First-principles data

Within DFT-PBEsol, Mg₂SnGeO₆ in R3 is found to have a conduction-band effective mass of 0.31 m_0.